First-principles data

PBEsol ΔSCF on r2SCAN+rVV10 geometries run on bare RuAl(110) surface, surface Ru atom (bonded to 6 Al and 4 Ru, and to F of the adsorbate; level with the adsorbate-free surface's top heavy atom; one of 4 alike) beside reacted NF3 (split into N (on Al and Ru) and 3 × F (on Al and Ru)), coverage 1.00 per nm² (remark: its lab check passed, but had no case like this; other products may be lower) finished: Ru 3d5/2 chemical shift referenced to the substrate's own Ru 3d5/2 line = -0.17 eV